Formula & Symmetry & Theory & Remark & Energy of mixing from WC and MoC in the Cmcm structure [meV/atom] \\
\hline
C$_4$Mo$_3$W & #8 & optB86b-vdW & doubtful: it includes the strain energy of another functional's geometry & -4.130 \\